First-principles data

triclinic BiVO(PO4) [P-1, triclinic] / r2SCAN+U / vibrational free energy (50 K): 79 meV/atom / vibrational free energy (100 K): 77 meV/atom / vibrational free energy (200 K): 68 meV/atom / vibrational free energy (298 K): 52 meV/atom / vibrational free energy (600 K): -30 meV/atom / vibrational free energy (1000 K): -193 meV/atom